When Sr2Ni2Ge (C2/c) is calculated with DFT-r2SCAN, the absorptive part of the interband relative permittivity at 0.5 eV is 45, the absorptive part of the interband relative permittivity at 0.75 eV is 32, the absorptive part of the interband relative permittivity at 1 eV is 26, the absorptive part of the interband relative permittivity at 1.25 eV is 20, the absorptive part of the interband relative permittivity at 1.5 eV is 19 and the absorptive part of the interband relative permittivity at 2 eV is 14.
We ran DFT-r2SCAN on YFeIr (Imma) and found that its absorptive part of the interband relative permittivity at 3 eV is 16 and its absorptive part of the interband relative permittivity at 5 eV is 7.5.
We ran DFT-r2SCAN on ScIr3Al2 (P4/mmm) and found that its absorptive part of the interband relative permittivity at 3 eV is 13 and its absorptive part of the interband relative permittivity at 5 eV is 14.
When BaPt6Ga12 (R-3m) is calculated with DFT-r2SCAN, the absorptive part of the interband relative permittivity at 0.5 eV is 56, the absorptive part of the interband relative permittivity at 0.75 eV is 40, the absorptive part of the interband relative permittivity at 1 eV is 40, the absorptive part of the interband relative permittivity at 1.25 eV is 42, the absorptive part of the interband relative permittivity at 1.5 eV is 40 and the absorptive part of the interband relative permittivity at 2 eV is 28.